First-principles data

Within PET-OMat-S (machine-learned potential), V3Ta2TiC3 in No. 156 is found to have a formation enthalpy of -0.54 eV/atom.